Computed values

intermetallic Ta₈Ir [I4/mmm, #139] / DFT-r2SCAN / density of states at the Fermi level 0.86 per eV per atom
intermetallic Ru₂Rh [Cmcm, #63] / DFT-r2SCAN / closest Ru–Ru contact distance 2.63 Å / closest Rh–Rh contact distance 2.65 Å
Rb2EuF6 [P-3m1] / DFT-r2SCAN / electron effective mass m* 11.00 m_e
α-Bi₂Se₃ / r2SCAN+rVV10 / Pugh's ductility index (B/G) 1.64 / longitudinal acoustic velocity 2.85 km s⁻¹ / shear wave velocity 1.65 km s⁻¹ / v_m 1.83 km s⁻¹ / Debye temperature θ_D 177 K / κ_min 0.36 W/(m·K); vs lab value: Debye temperature 180 K
radium copper mercury oxide (Ra₂CuHgO₄) [P4/mmm, #123] / DFT-HSE06 / calculated direct gap E_g^dir 2.69 eV / calculated energy gap including spin-orbit interaction 1.85 eV
potassium nickel neptunium oxide (K₂NiNp₃O₁₂) [C2/m, #12] / DFT-r2SCAN / electron density-of-states effective mass 22 m_e / conduction-band effective DOS at room temperature 2.7e+21 per cm³ / CB1–CB2 separation within the CBM spin channel 0.00 eV / separation between the spin-up and spin-down conduction band minima 0.03 eV / valence-band density-of-states effective mass 21 m_e / valence-band effective DOS at room temperature 2.4e+21 per cm³
C18H19N [C2] / r2SCAN+rVV10 / average C Bader charge 0.04 e / average H Bader charge 0.03 e / average N Bader charge -1.30 e
Tl2Cr2GeTe6 [C2/m] / r2SCAN+rVV10 / density of states at the Fermi level 0.29 per eV per atom
potassium neptunium tin sulfide (K₃Np₃SnS₈) [R3̄m, #166] / r2SCAN+rVV10 / V/N 27.9 A^3/atom
Y₆Sb₃AsS₂ [C2/m, #12] / r2SCAN+rVV10 / reflectivity (450 nm) 35 % / reflectivity (550 nm) 31 % / reflectivity (633 nm) 32 % / reflectivity (650 nm) 32 %
potassium molybdenum oxide (K₂Mo₃O₁₀) [C2/c, #15] / DFT-r2SCAN / Pugh's ductility index (B/G) 2.44 / longitudinal acoustic velocity 3.27 km s⁻¹ / shear wave velocity 1.69 km s⁻¹ / v_m 1.89 km s⁻¹ / Debye temperature θ_D 222 K / κ_min 0.58 W/(m·K)
intermetallic Ni₂RhZn [Cmmm, #65] / DFT-r2SCAN / V_zz(Zn) 3.45 ×10²¹ V/m² / EFG asymmetry parameter η at the Zn site 0.89 / abs(C_Q) for Zn 10.2 MHz / maximum zinc nuclear quadrupole resonance (NQR) frequency 2.74 MHz